First-principles data

Crystal & Space group & Case & Method & Result \\
\hline
intermetallic Ru$_3$Rh$_2$Al$_5$ & P2/m & - & BEEF-vdW & density of states within about 0.2 eV of the Fermi level 0.566 states/eV per atom \\
intermetallic Ag$_4$SnBi & F-43m & - & r²SCAN & density of states within about 0.2 eV of the Fermi level 0.362 states/eV per atom \\
intermetallic Ti$_3$Cu$_2$ & I4/mmm & pressurized to 8 GPa & optPBE-vdW & density of states within about 0.2 eV of the Fermi level 1.024 states/eV per atom \\
Mo$_2$IrSi$_3$ (molybdenum iridium silicide) & P4/mmm & (110) plane strained biaxially by +1% & HSE06 & density of states within about 0.2 eV of the Fermi level 0.511 states/eV per atom; energy relative to the unstrained cell 2.364 meV/atom; mean in-plane stress, positive in tension 2.746 GPa \\
CdAg$_2$GeS$_2$Te$_2$ & Fmm2 & - & BEEF-vdW & density of states within about 0.2 eV of the Fermi level 0.090 states/eV per atom \\
ZrTi$_2$Se$_6$ (zirconium titanium selenide) & P-3m1 & uniaxial strain ∥ [1-100]: -3.6%, transverse dimensions constant & LDA & density of states within about 0.2 eV of the Fermi level 0.297 states/eV per atom \\
intermetallic CaLaAuIn & F-43m & - & SOGGA & density of states within about 0.2 eV of the Fermi level 0.609 states/eV per atom; mean Fermi velocity 5.039 10⁵ m/s; shear modulus (Hill average) 20.31 GPa; Young's modulus (Hill average) 54.56 GPa; elastic constant C11 72.43 GPa; elastic constant C12 50.78 GPa \\
intermetallic TiAg$_5$ & P4/mmm & - & LDA & density of states within about 0.2 eV of the Fermi level 0.699 states/eV per atom \\
Ba2AgAu4As3 & P-4m2 & - & mBEEF & density of states within about 0.2 eV of the Fermi level 0.308 states/eV per atom \\
intermetallic NbRuIrMo & Pmmm & in the NbRuIrCo lattice & LDA & density of states within about 0.2 eV of the Fermi level 0.890 states/eV per atom; mean Fermi velocity 6.106 10⁵ m/s \\
Mn$_3$VGe$_2$C$_2$ & P3m1 & - & AM05 & density of states within about 0.2 eV of the Fermi level 0.568 states/eV per atom; spin polarisation near the Fermi level -32.54 %; largest spin moment on one atom 1.912 μB \\
intermetallic TiAuIn$_2$ & P4/mmm & - & BLYP & density of states within about 0.2 eV of the Fermi level 0.626 states/eV per atom; mean Fermi velocity 3.871 10⁵ m/s \\